Simulation summary

With r²SCAN on HSE06 geometries, we obtain for the vacancy–beryllium complex (V_B–Be_B) in h-BN (at the measured lattice, charge -1, spin 1/2, about C1 symmetry, nucleus: B with 3 N at 1.42 to 1.50 Å, 4.08 Å from the atom with the most spin) (remark: in a test radical the isotropic part was over 25% off the all-electron value) a ¹¹B Fermi contact term A_iso of 10.8 MHz and a dipolar hyperfine coupling T of ¹¹B (A∥ = a_iso + 2T) of 1.65 MHz.